First-principles data

Calculations on GeBi$_{2}$SeTe$_{3}$ (R3m) (+1.2% biaxial strain parallel to (11$\bar{2}$0)) with r2SCAN+rVV10 yield a volume of 32 Å³/atom. Calculations on Cu$_{2}$GeS$_{3}$ (Imm2) with DFT (LDA) yield a density of states within about 0.2 eV of the Fermi level of 0.095 states/eV per atom. Calculations on AlNi$_{2}$W (P4/mmm) with MACE-MPA-0 (machine-learned potential) yield a lowest optical phonon at the zone centre (negative if imaginary) of 112.1 cm⁻¹. Calculations on CoAlLi$_{2}$O$_{4}$ (P2/m) with RPA@r2SCAN yield a formation energy of -2.4 eV/atom. Calculations on InY$_{2}$ (P6$_{3}$/mmc) (ε = +2.4% along [1$\bar{1}$00], all other strain components zero) with r2SCAN+SOC yield a calculated band gap of 0.0 eV. With HSEsol, we obtain for YNiB2 (Amm2) (remark: without LO-TO splitting) a highest zone-center phonon frequency of 1042 cm-1. Calculations on Zr6Ti4CuAg (I4/mmm) with DFT (r2SCAN) yield a density of states within about 0.4 eV of the Fermi level of 1.082 states/eV per atom. Calculations on InBiCa$_{2}$S$_{5}$ (Cmc2$_{1}$) with hybrid DFT (HSE06) yield a density of 4.412 g/cm³, a mean distance to the nearest neighbour of 2.626 Å, a lattice constant a of 3.969 Å, a lattice constant b of 17.44 Å, a lattice constant c of 12.28 Å and a mean distance from the Ca site to its 8 nearest neighbours of 3.084 Å. With PET-MAD-S 1.6 (machine-learned potential), we obtain for ordered PtSi$_{0.75}$Ge$_{0.25}$ (Pm) (-3% [001] uniaxial strain) a volume of 15 Å³/atom. Calculations on AgNi$_{2}$Ru (R$\bar{3}$m) with PET-OMat-S (machine-learned potential) yield a bulk modulus of 174 GPa. Calculations on CuMgP (P6$_{3}$mc) with DFT (r2SCAN) yield a formation energy of -0.5 eV/atom. Calculations on KSrAs (F-43m) with DFT-PBEsol yield a hole mass (harmonic mean over directions) of 1.212 m_e, a shear modulus (Hill average) of 13.60 GPa, a Young's modulus (Hill average) of 34.92 GPa, an elastic constant C11 of 52.02 GPa and an elastic constant C12 of 14.46 GPa.